Simulation summary

At the HLE17 level, a substitutional selenium impurity at the fluorine site (2-fold site) in BaYF<sub>5</sub> in C2/c (1 in every 20 substituted) shows a net spin moment of the cell of 1.011 μB and a largest spin moment on one atom of 0.584 μB.

According to r2SCAN, Co substituting for Mg in MgCN2 in R-3m (1 in 16) (remark: doubtful: two programs disagree under PBEsol) has a net spin moment of the cell of 3 μB and a largest spin moment on one atom of 2.606 μB.

At the r2SCAN level, a neutral indium monovacancy (site 4 of 5) in In<sub>5</sub>Ga<sub>3</sub>Se<sub>5</sub>S<sub>3</sub> in P3m1 (48 atoms per supercell) (remark: doubtful: the moment doesn't fit the electron count, so bands are partly filled on this k-mesh) shows a net spin moment of the cell of 0.875 μB and a largest spin moment on one atom of 0.090 μB.

At the PBEsol level, a substitutional bismuth impurity at the tin site in SnGaF<sub>5</sub> in C2/c (1 in every 4 substituted) shows a net spin moment of the cell of 1 μB and a largest spin moment on one atom of 0.174 μB.

According to HSE06, a substitutional bromine impurity at the phosphorus site in B3 AlP (with 6.25% bromine) (remark: doubtful) has a net spin moment of the cell of 0.250 μB and a largest spin moment on one atom of 0.007 μB.

At the PBEsol level, a neutral cesium monovacancy in Cs<sub>2</sub>ZnSi in Cmcm (32 atoms per supercell) (remark: doubtful: the moment doesn't fit the electron count, so bands are partly filled on this k-mesh) shows a net spin moment of the cell of 0.743 μB and a largest spin moment on one atom of 0.044 μB.

According to PBEsol, Na substituting for Pt in PtN2 in Pa-3 (1 in 8) (remark: doubtful) has a net spin moment of the cell of 0.440 μB and a largest spin moment on one atom of 0.028 μB.

According to HSE06, neutral antisite titanium on the barium sublattice (site 1 of 2) in Ba<sub>3</sub>Ti<sub>2</sub>MnO<sub>9</sub> in P-3m1 (45 atoms per supercell) has a net spin moment of the cell of 11 μB and a largest spin moment on one atom of 2.810 μB.

At the r2SCAN level, neutral fluorine at an interstitial site in Mg<sub>2</sub>Zn<sub>2</sub>S<sub>3</sub>Te in P3m1 (32 atoms per supercell) (remark: doubtful: the moment doesn't fit the electron count, so bands are partly filled on this k-mesh) shows a net spin moment of the cell of 0.559 μB and a largest spin moment on one atom of 0.123 μB.

At the r2SCAN+rVV10 level, a neutral indium vacancy defect in monoclinic InGaAl4Sb6 in Pm, monoclinic (48-atom cell) (remark: doubtful) shows a net spin moment of the cell of 0.430 μB and a largest spin moment on one atom of 0.050 μB.

According to r2SCAN, a substitutional iridium impurity at the silicon site in orthorhombic SiS<sub>2</sub> (1 in every 16 substituted) has a net spin moment of the cell of 1 μB and a largest spin moment on one atom of 0.427 μB.

According to SOGGA, a tellurium substitutional on iodine (site 2 of 2) in rhombohedral K2NaYI6 in R3, rhombohedral (1 in 18) has a net spin moment of the cell of 1.001 μB and a largest spin moment on one atom of 0.410 μB.